DFT results

## fluorite-type cobalt disilicide(110) surface [Fm-3m], 3.8-Å-thick slab
PET-OMAD-S (machine-learned potential) results
E_surf: 1.88 J/m^2

## TaWTe4 [P-6m2], neutral tantalum monovacancy (VTa), 24-atom cell, chemical potentials of the pure elements
rev-vdW-DF2 results
formation energy E_f: 1.95 eV

## Co3Fe2Pt [Pmm2]
DFT-PBE results
net magnetic moment μ: 1.73 μB/atom

## α-Ga2O3 [R-3c]
DFT-PBEsol results
ΔHf: -1.93 eV/atom
measured: Ga2O3 (C2/m): formation enthalpy = -1089 kJ/mol (298.15 K)

## TiNbN2 [I41/amd]
optB86b-vdW results
remark: doubtful: it includes the strain energy of another functional's geometry
ΔHf: -1.60 eV/atom

## GeHfO4 [P63mc], arsenic replacing oxygen (AsO) (site 1 of 2), 1 of 24 replaced
DFT-PBEsol results
average distance from the impurity site to the 2 nearest atoms: 2.535 Å
relative change in volume per atom: -4.286 %

## CoCuAl3(11-20) surface [P3m1], 4.0-Å-thick slab
SevenNet-l3i5 (machine-learned potential) results
E_surf: 1.55 J/m^2

## Ti2SiGe [Pmmm], neutral germanium on the titanium site (GeTi) (site 2 of 2), 32-atom cell, chemical potentials of the pure elements
PET-OMat-S (machine-learned potential) results
formation energy E_f: 1.57 eV

## Hf5ZrN6 [C2/m], (100) surface, 13.5 Å film
DFT (r2SCAN) results
nearest-neighbor distance averaged over all atoms: 2.204 Å
slab thickness between the outermost nuclei: 11.54 Å
shortest interatomic distance d_min: 2.105 Å

## LaAgSb2 [P4/nmm]
DFT-PBEsol results
remark: doubtful
density of electronic states g(E) within roughly 0.4 eV on either side of the Fermi level: 0.283 states/eV per atom

## In5GaTe2Se4 [Cm]
PET-OMat-S+D3(BJ) (machine-learned potential) results
V/N: 30.3 Å³/atom

## YSc2GaN4 [I-4m2]
DFT-PBE results
V/N: 12.1 Å³/atom